Within r²SCAN, for the best-conducting or the mean polarisation, SrAu [Pm-3m] is found to have a photon energy at which the imaginary part of the interband dielectric function reaches 1 (highest-conductivity polarization or polarization average) of 0.50 eV. PbZrCl2 [No. 164] was studied in r²SCAN+rVV10, for the best-conducting or the mean polarisation, where its photon energy at which the imaginary part of the interband dielectric function reaches 1 (highest-conductivity polarization or polarization average) equals 0.73 eV and its lowest plasmon excitation energy (polarization-averaged or polarized along the best-conducting direction) equals 5.36 eV. Within r²SCAN, for the best-conducting or the mean polarisation, Ca2YS3 [No. 164] is found to have a photon energy at which the imaginary part of the interband dielectric function reaches 1 (highest-conductivity polarization or polarization average) of 0.96 eV and a lowest plasmon excitation energy (polarization-averaged or polarized along the best-conducting direction) of 1.91 eV. Within r²SCAN, for the best-conducting or the mean polarisation, ScAuSi [No. 187] is found to have a photon energy at which the imaginary part of the interband dielectric function reaches 1 (highest-conductivity polarization or polarization average) of 0.51 eV.